| compound | space group | functional | V/N [A^3/atom] |
|---|---|---|---|
| RbPdCrF6 | Imma, no. 74 | r2SCAN | 15.7 |